First-principles data

Task: estimate the DFT (r2SCAN) result for the point defect H_P in cubic boron phosphide (charge state +2, H relaxed off-center).
Answer: off-center displacement of H 0.73 Å